DFT results

With r2SCAN+rVV10, we obtain for a slab model of the antipolar orthorhombic Pbca Hf0.5Zr0.5O2 (100) surface (free-standing, 6 cation layers) (cations ordered in alternating Hf and Zr planes, 1 NH3 added to each face of the 27 Å² surface cell, Miller indices for a 10.0 × 5.2 × 5.1 Å cell) (remark: not checked against measurements; sensitive to the arrangement of H) an absolute vacuum-level difference between the two surfaces of 0.02 eV.
Calculations on vanadium in place of an niobium atom in amorphous Ni60Nb40 (site-averaged) with r²SCAN (remark: not checked against measurements; a learned potential made the glass; only 2 sites gave a value) yield a substitutional energy with respect to bulk vanadium and bulk niobium of 0.24 eV.
Calculations on one H2O molecule in amorphous CaMgSi2O6 (at one cell's bottleneck, in a ring of 3 Ca, 1 Mg, 2 Si and 6 O atoms, centred 1.14 Å from the nearest atom of the undisturbed glass, closest contact H to O 1.37 Å) with transition-state theory on r2SCAN+rVV10 (remark: not checked against measurements; a learned potential made the glass; bonds of the glass change; may hold only below about 10^-7 Pa; for the intact gas, which may also react with the glass; a lower path may be missing; uncertain by an order of magnitude or more; a real film may be far more permeable) yield a log₁₀ gas permeability in mol·m/(m²·s·Pa), that cell, dilute limit, 25 °C of -39.1.
With r2SCAN molecular dynamics, we obtain for the recoil ejection of HfF4 from the surface of rearranged form of fluorinated monoclinic HfO2(-111), with F, then modified (O replaced by 2 F: 4.6 per nm²) (kick along the outward normal to the group HfF4 as a whole with ligands that it shared with its neighbours, which has 2 Hf-F and 2 F-Hf bonds to the surface and whose Hf lies 1.26 Å below the highest atom, 1.31 nm² cell at 0 K) (remark: not checked against measurements; may be off, as the trajectory didn't conserve energy well) an estimated kinetic energy of outward center-of-mass motion of escaped HfF4 for a recoil of 4.253 eV of 0.01 eV.
Calculations on *AlFI2 → *AlFI + *I on Ni2Al3(10-11) (Al-terminated) with rev-vdW-DF2 (remark: this method missed its lab check) yield an Ea from the adsorbed reactant of 0.34 eV and a TS energy vs. gas-phase reactant of -2.45 eV.
Calculations on an antiparallel bilayer of GaSe-type AlSe on GaSe in AbbA AccA stacking (stacking order: bottom → top, anions: uppercase, in-plane lattices: strained to match) with optB86b-vdW (remark: not checked against measurements) yield a potential step (top vacuum minus bottom vacuum) of 14.8 mV.
Calculations on La on Zr's site next to Ti on Zr's site in monoclinic ZrO2 in P21/c (charge -2, spin 1/2, about C1 symmetry, nucleus: O with 1 Ti at 1.92 Å, 1 Zr at 2.05 Å and 1 La at 2.27 Å, 1.92 Å from the atom with the most spin) with HSE yield a ¹⁷O A-tensor eigenvalue of smallest magnitude of -0.63 MHz, an intermediate-magnitude principal value of the ¹⁷O hyperfine tensor of 5.45 MHz, a ¹⁷O A-tensor eigenvalue of largest magnitude of 8.41 MHz and a core spin-polarisation contribution to A_iso(¹⁷O) of -0.24 MHz.
With PBEsol on r2SCAN geometries, we obtain for Ti on Zr's site in amorphous Zr41Si11N48 (mean over sites) (remark: not checked against measurements; a learned potential made the glass) a substitutional energy with respect to bulk titanium and bulk zirconium of 0.20 eV.
Calculations on a bilayer of GaSe-type GaInS2 (S-Ga-In-S from the bottom) on SnS2 in AbC BccB stacking (sites lettered from the bottom, anions in capitals, strained to a common lattice) with rev-vdW-DF2 (remark: not checked against measurements) yield a VBM relative to the vacuum level above of -6.683 eV and a CBM energy referenced to the top-surface vacuum level of -5.813 eV.
Calculations on the H interstitial near the interfaces of a Hf0.5Zr0.5O2/SiO2/Si(001) gate stack (interface 1: SiO2/top Si(001) face, depth into amorphous SiO2: 0.7 Å, bonded neighbors: 2 Si (charge +1), 1 Si (charge -1)) with r²SCAN (remark: one site in one model; its rebonding leaves an atom further out short of a bond; not converged with the cell's size; its depth differs with its charge; the same calculation in HSE06 missed its lab check) yield a disproportionation energy U_eff for 2 D^q → D^(q+1) + D^(q−1), q = 0 of -0.12 eV.
Calculations on the reaction Co(acac)3* → Co(CH3C(O)CHC(CH2)O)(acac)2* + H* on Co(0001) (acac: acetylacetonate) with rev-vdW-DF2 (remark: this method missed its lab check; close to its periodic image, so may depend on the cell's size; the barrier may be far too high, as the path may not begin at the reactant's lowest pose; it probably has a faster way to split) yield an Ea from the adsorbed reactant of 0.61 eV and a TS energy vs. gas-phase reactant of -1.99 eV.
Calculations on the band of the N-N stretch of NH2 bonded to N and Ru (mixed with the wag of NH2 bonded to N and Ru; one mode per cell) at the reacting site after the step O-Ru(EtCp)* + N2H4 → O-Ru(NHNH2)* + EtCpH (earlier: Ru(EtCp)(dmpd) binds at O-H and loses dmpd as Hdmpd; dmpd = 2,4-dimethylpentadienyl) on alpha-cristobalite SiO2 (101) surface carrying 4.9 × 10¹⁴ single silanols/cm² (1.6 nm² supercell) with GGA-PBEsol (remark: not checked against measurements; the product may have lower forms) yield an IR intensity per cell with the field normal to the surface of 2.7 km/mol.